At the r²SCAN level, an O atom (bonded to 1 In, 1 Ga and 1 Zn; 3.53 Å from the defect) at an O vacancy (charge 0; the missing O was bonded to 1 In and 2 Zn; nearest metals In at 1.7 Å, Zn at 1.7 Å, Zn at 2.9 Å, Ga at 3.1 Å and Ga at 3.3 Å) in InGaZnO4 in a low-density amorphous state at 5.24 g/cm³ (remark: not checked against measurements; a learned potential made the glass; with the core hole its sign may differ) shows an initial-state O 1s binding-energy shift (relative to its element's mean in the defect-free film) of -0.06 eV and an initial-state O 1s binding-energy shift (relative to the same atom without the defect) of -0.12 eV.